DFT results

SnSi11 (space group P3m1) was studied in PBEsol, where its C44 equals 47.07 GPa, its isotropic Poisson ratio (VRH) equals 0.261, its empirical Vickers hardness estimate equals 7.375 GPa, its polycrystalline P-wave velocity equals 7.329 km/s, its vt (polycrystal) equals 4.169 km/s and its Debye temperature derived from elastic moduli equals 499.6 K.
Within MACE-MPA-0+D3(BJ) (machine-learned potential), trigonal TiPBr (space group P3m1) is found to have a C44 of 12.36 GPa and an isotropic Poisson ratio (VRH) of 0.254.
Within SevenNet-0 (machine-learned potential), rhombohedral Ta₃RuO₈ (space group R3̄) is found to have a C44 of 69.96 GPa, an isotropic Poisson ratio (VRH) of 0.363, a polycrystalline P-wave velocity of 5.679 km/s, a vt (polycrystal) of 2.631 km/s and a Debye temperature derived from elastic moduli of 398.6 K.
Within PET-OMat-S (machine-learned potential), Cd4SSe2Te (space group P3m1) is found to have a C44 of 13.84 GPa, an isotropic Poisson ratio (VRH) of 0.337, a polycrystalline P-wave velocity of 3.504 km/s, a vt (polycrystal) of 1.737 km/s and a Debye temperature derived from elastic moduli of 185.9 K.
hexagonal BiHg₂K₂Sb (space group P6̄m2) was studied in MACE-MPA-0+D3(BJ) (machine-learned potential) (remark: doubtful: it relaxed to a cell whose proportions differ from the given one's by over 8%), where its C44 equals 13.48 GPa.
Within SevenNet-l3i5 (machine-learned potential), trigonal Pb₂SnSe₂Te (space group P3̄m1) is found to have a C44 of 34.59 GPa, an isotropic Poisson ratio (VRH) of 0.287, a polycrystalline P-wave velocity of 3.138 km/s, a vt (polycrystal) of 1.716 km/s and a Debye temperature derived from elastic moduli of 181.6 K.
Within CHGNet 0.3.0 (machine-learned potential), ilmenite NaSbO₃ (space group R3̄) is found to have a C44 of 16.27 GPa, an isotropic Poisson ratio (VRH) of 0.322, a polycrystalline P-wave velocity of 4.481 km/s, a vt (polycrystal) of 2.298 km/s and a Debye temperature derived from elastic moduli of 321.2 K.
Within PET-MAD-S 1.6 (machine-learned potential), tetragonal Ge₄C (space group I4̄m2) is found to have a C44 of 67.09 GPa, an isotropic Poisson ratio (VRH) of 0.251, an empirical Vickers hardness estimate of 8.847 GPa, a polycrystalline P-wave velocity of 5.603 km/s, a vt (polycrystal) of 3.230 km/s and a Debye temperature derived from elastic moduli of 408.2 K.